Calculated properties

Crystal; Space group; Method; Remark; Result
tetragonal WCoPt2; I4/mmm, no. 139; MACE-MPA-0 (machine-learned potential); -; "G_H 132.9 GPa; Hill Young's modulus E_H 345.5 GPa; elastic stiffness constant C11 401.5 GPa; elastic stiffness constant C12 231.6 GPa; elastic stiffness constant C13 213.2 GPa; elastic stiffness constant C33 470.2 GPa"
ZrTi4Mn; C2/m; SevenNet-l3i5 (machine-learned potential); doubtful: it relaxed to a cell whose proportions differ from the given one's by over 8%; "G_H 26.11 GPa; Hill Young's modulus E_H 72.97 GPa; VRH Poisson's ratio 0.398"
tetragonal MgHf2In3; P4/mmm, no. 123; PET-OMAD-S (machine-learned potential); -; "G_H 18.10 GPa; Hill Young's modulus E_H 49.99 GPa; elastic stiffness constant C11 108.5 GPa; elastic stiffness constant C12 33.96 GPa; elastic stiffness constant C13 56.11 GPa; elastic stiffness constant C33 131.6 GPa"
Co7Ni; Fm-3m; SevenNet-l3i5 (machine-learned potential); -; "G_H 71.77 GPa; Hill Young's modulus E_H 182.8 GPa; elastic stiffness constant C11 176.2 GPa; elastic stiffness constant C12 113.8 GPa; elastic stiffness constant C44 124.0 GPa; VRH Poisson's ratio 0.274"
monoclinic Li2BaSrBi2; C2/m, no. 12; PET-OMat-S (machine-learned potential); -; "G_H 18.99 GPa; Hill Young's modulus E_H 45.92 GPa; VRH Poisson's ratio 0.209; longitudinal acoustic velocity (polycrystalline average) 3.008 km/s; transverse elastic wave velocity in the polycrystal 1.825 km/s; Debye temperature from elastic wave velocities 189.3 K"
tetragonal Zr4Si4Te2SeS; I4mm, no. 107; PET-OMat-S (machine-learned potential); -; "G_H 51.93 GPa; Hill Young's modulus E_H 124.1 GPa; maximum zone-centre vibrational frequency of the computational cell 329.7 1/cm; E_mix (ref. Zr2Si2TeSe and Zr2Si2TeS, both P4mm) 2.841 meV/atom; VRH Poisson's ratio 0.195; longitudinal acoustic velocity (polycrystalline average) 4.893 km/s"
monoclinic Ni8Cu3; C2/m, no. 12; MACE-MPA-0 (machine-learned potential); -; "G_H 77.07 GPa; Hill Young's modulus E_H 201.9 GPa; VRH Poisson's ratio 0.310; longitudinal acoustic velocity (polycrystalline average) 5.606 km/s; transverse elastic wave velocity in the polycrystal 2.942 km/s; Debye temperature from elastic wave velocities 438.0 K"
trigonal SrRuOsO6; P312, no. 149; SevenNet-l3i5 (machine-learned potential); -; "G_H 29.86 GPa; Hill Young's modulus E_H 80.23 GPa; elastic stiffness constant C11 174.6 GPa; elastic stiffness constant C12 105.1 GPa; elastic stiffness constant C13 56.06 GPa; elastic stiffness constant C33 80.39 GPa"